DFT results

- 3-atom indium nucleus on the clean RuAl(110) surface, most stable flat-lying geometry: GGA-PBEsol d<sub>min</sub>(In-In) in the cluster 3.12 Å, nearest-neighbour distance to surface Ru 2.62 Å, net Bader charge of the cluster 0.71 e, net Hirshfeld spin moment of the cluster 0.0 μ_B, adhesion energy relative to the free cluster frozen in its supported geometry (positive = bound) 7.71 eV
- In_3 cluster on the hydroxylated (-111) surface of monoclinic HfO<sub>2</sub> with 2.3 nm⁻² terminal OH and 2.3 nm⁻² bridging OH, most favorable stacked or standing-up configuration: r2SCAN+rVV10 d<sub>min</sub>(In-In) in the cluster 2.98 Å, nearest-neighbour distance to surface O 2.40 Å, net Bader charge of the cluster 0.41 e, net Hirshfeld spin moment of the cluster 0.7 μ_B, adhesion energy relative to the free cluster frozen in its supported geometry (positive = bound) 2.04 eV